Computed values

a parallel bilayer of MgCl2 in AbC BcA stacking, sites lettered from the bottom, anions in capitals by optB86b-vdW (remark: not checked against measurements) → relative energy with respect to AbC AbC stacking 1.01 meV per unit cell, interlayer distance between facing atomic planes 3.099 Å, frequency of the shearing vibration between rigid layers 19.7 cm⁻¹, interlayer breathing mode of rigid layers 44.0 cm⁻¹
interstitial Y solute atom in hydrogenated amorphous silicon carbonitride SiCN:H (21% H), E_F at midgap by HSE06 on r2SCAN geometries (remark: not checked against measurements; the glass is a bond-switching model; the guest binds to a flaw of the glass in some cells) → q of the most stable charge state 1 e
reactant complex of the gas-phase abstraction Nb(N(CH3)2)5 + CH3 → Nb(CH3NCH2)(N(CH3)2)4 + CH4, calculated as a doublet by ωB97M-V//ωB97X-D3(BJ) (remark: not checked against measurements) → enthalpy change from the free reactants at 298 K -6.5 kJ/mol
tantalum disilicide (P6_222), K diffusion by exchange with a vacancy, Si sublattice, paired with V_Si, rich limits at the elemental references or the onset of spontaneous vacancy formation, other compounds not considered by r2SCAN (remark: this method missed its lab check; diffusion in real samples may be far faster) → Ta-rich activation energy for diffusion via equilibrium vacancies 1.76 eV, Si-rich activation energy for diffusion via equilibrium vacancies 2.45 eV
amorphous 1:1:4 indium-gallium-zinc oxide, Ga atom (with a share of the trapped electrons; neighbours O at 1.86, 1.88 and 2.05 Å; nearest metal Zn at 2.41 Å; 2.38 Å from the defect) at an O vacancy holding one H (charge -1; as H on metal; the missing O was bonded to 2 Ga and 2 Zn; nearest metals Zn at 1.3 Å, Ga at 1.9 Å, Ga at 2.4 Å, Zn at 2.5 Å and Zn at 2.9 Å) by r2SCAN (remark: a learned potential made the glass; metals trap two of the electrons, and in HSE06 such forms are almost never as stable as charge +1) → increase in s-electron count within the atomic sphere relative to the same atom without the defect 0.14
zirconium monocarbide (Fm-3m), Nb diffusion by exchange with a vacancy, on the Zr sublattice, in a pair with one Zr vacancy by r2SCAN (remark: this method missed its lab check; a lower path may be missing; may be too low, as another hop didn't converge) → activation energy of diffusion at a fixed vacancy concentration 5.24 eV
bare (110) face of In0.5Ga0.5As, N atom (bonded to 3 H, and to Ga of the surface) of intact adsorbed NH3, surface concentration Γ = 0.69 nm⁻² by r2SCAN on r2SCAN+rVV10 geometries (remark: the alloy is an ordered stand-in) → N Bader charge (ground state) -1.31 e, final-state Bader charge of N, including the core-hole charge -1.37 e, number of electrons gained by the adsorbate on core-hole formation from Bader analysis, which overestimates the charge transfer 0.33
NH adsorbed on the Al(CH3)-precovered (5.3 nm⁻²), Al/Ni-terminated NiAl(110) surface, cell cross-section 0.94 nm^2 by rev-vdW-DF2 (remark: an adsorbed state may be short-lived) → shortest interfacial N–Ni bond, adsorbate N to surface Ni 2.01 Å, shortest interfacial N–Al bond, adsorbate N to surface Al 2.01 Å, N–H bond length in the adsorbate 1.03 Å